First-principles data

| compound | symmetry | system | functional | remark | result |
|---|---|---|---|---|---|
| tetragonal NbPt2Zn (001) | P4/mmm, No. 123 | terminated by Zn over Pt | r²SCAN | - | work function 3.57 eV |
| triclinic NaEu(C2O4)(SO3)·3H2O (001) | P-1, No. 2 | terminated by C over OH | r2SCAN+rVV10 | - | tensile surface stress averaged over directions -0.4 N/m |
| BaSr3O4 | Cmmm | interstitial Sr | r2SCAN with HSE06 band edges | further charges may be stable | unpaired electrons (charge +2) 0.00; unpaired electrons (charge +1) 1 |
| rock-salt MgSe | Fm-3m | interstitial Se, in the growth that favours it most | r2SCAN with HSE06 band edges | - | formation energy with Fermi level at valence band top (charge +2) 1.32 eV; formation energy with Fermi level at valence band top (charge +1) 1.64 eV; formation energy with Fermi level at valence band top (charge 0) 2.56 eV |
| rhombohedral B6Ba2MgO12 | R-3, No. 148 | point defect N_O, crystallographic site 18f, atomic coordinates (0.05, 0.22, 0.41) | r2SCAN with HSE06 band edges | - | unpaired electrons (charge +1) 0.00; unpaired electrons (charge 0) 1; unpaired electrons (charge -1) 0.00 |
| C-type Dy2O3 | - | point defect Si_O, at the defect's most favorable μ limit | r2SCAN with HSE06 band edges | - | formation energy with Fermi level at valence band top (charge +4) -9.81 eV; formation energy with Fermi level at valence band top (charge +3) -6.59 eV; formation energy with Fermi level at valence band top (charge +1) 0.70 eV; formation energy with Fermi level at valence band top (charge 0) 4.04 eV; formation energy with Fermi level at valence band top (charge -1) 8.81 eV; formation energy with Fermi level at valence band top (charge -2) 13.57 eV |
| monoclinic CaMoO3 (001) | P21/c, No. 14 | terminated by 2 O over Ca | r2SCAN+U | - | filled surface states above valence top 0.15 eV; tensile surface stress averaged over directions 0.3 N/m |
| 4H-CSi | - | point defect Si_C, site 2a: 0 0 0.19 | DD-RSH-CAM | further charges may be stable | transition level above valence band (+1/0) 0.49 eV; transition level below conduction band (+1/0) 2.87 eV |
| monoclinic Ca3P14Si8 | P21/c, No. 14 | point defect N_P, 4e site (0.42, 0.68, 0.72) | HSE | - | transition level above valence band (0/-2) 1.50 eV; transition level below conduction band (0/-2) 0.03 eV |
| sulvanite Cu3NbS4 | - | point defect Ti_Nb | r2SCAN with HSE06 band edges | - | unpaired electrons (charge 0) 1; unpaired electrons (charge -1) 0.00 |
| tetragonal AlGaMn (001) | P42/mmc, No. 131 | terminated by a half-occupied layer of Mn over GaAl | r²SCAN | - | work function 4.04 eV |
| triclinic LaNiO4 (011) | P-1, No. 2 | terminated by O over O, from the bulk band edges | r2SCAN+U | - | electron affinity 5.38 eV |
| triclinic Ge4S3Se | P-1, No. 2 | point defect Ga_Ge, Wyckoff site 2i, x = 0.38, y = 0.25, z = 0.88 | DD-RSH-CAM | - | transition level above valence band (+1/0) 0.38 eV; transition level below conduction band (+1/0) 1.24 eV; transition level above valence band (0/-1) 0.57 eV; transition level below conduction band (0/-1) 1.05 eV |
| monoclinic SrNi2(PO4)2·2H2O (001) | C2/m, No. 12 | terminated by a half-occupied layer of Ni over OH | r2SCAN+U | - | empty surface states below conduction bottom 0.79 eV; tensile surface stress averaged over directions -0.2 N/m |
| Zn2Ti3O8 | P4332 | Ti vacancy, in the growth that favours it most | r2SCAN with HSE06 band edges | - | formation energy with Fermi level at valence band top (charge -4) 14.14 eV |
| La2Ni2O5 | C2/c | neutral Ni vacancy, site 4a at 0 0 0, Ni-rich | r2SCAN+U | - | defect formation energy 2.50 eV |
| CsAgCl2 | Cmcm | Cl vacancy, site 4c at 0 0.72 0.25 | HSE | - | transition level above valence band (+1/-1) 2.00 eV; transition level below conduction band (+1/-1) 1.79 eV |
| A-type La2O3 | - | (Sr_La–N_O) defect complex | HSE | N_O–Sr_La(+6) may not be converged; the host may rearrange around N_O(+7); N_O(+7) may not be converged | binding energy (positive if they attract) (N_O(+7) + Sr_La(-1) → N_O–Sr_La(+6)) 1.04 eV |
| rhombohedral GaInO4Zn | R3m, No. 160 | point defect Bi_In | HSE | further charges may be stable | zero phonon line (hole capture at charge 0) 1.53 eV; relaxation energy (hole capture at charge 0) 0.76 eV; mean phonon energy (hole capture at charge 0) 58 meV; lower bound on the Huang Rhys factor (hole capture at charge 0) 13.0; classical barrier to nonradiative capture (hole capture at charge 0) 0.19 eV; emission peak if radiative (hole capture at charge 0) 0.77 eV |
| zinc-blende InP | F-43m | Si on In's site next to a vacancy of In | HSE | Si_In–v_In can rearrange into a lower defect | net spin moment (charge -1) 1 μB; net spin moment (charge -2) 0 μB |
| orthorhombic AlBaZn | Cmcm, No. 63 | - | r2SCAN+rVV10 | - | layer net moment 0.19 μB per formula unit; layer thickness between outermost nuclei 5.78 Å; layer spacing in the crystal 10.02 Å; shortest contact between layers 4.70 Å |
| TiSn3O8 | Immm | Nb on Ti's site | r2SCAN with HSE06 band edges | further charges may be stable | unpaired electrons (charge +1) 0.00; unpaired electrons (charge 0) 1 |
| cubic FeGe (100) | - | terminated by Ge over Fe | r²SCAN | - | surface energy 1.31 J/m² |
| orthorhombic LaLuO3 | - | point defect Zr_La | r2SCAN with HSE06 band edges | - | unpaired electrons (charge +1) 0.00; unpaired electrons (charge 0) 1; unpaired electrons (charge -1) 0.00; unpaired electrons (charge -2) 1 |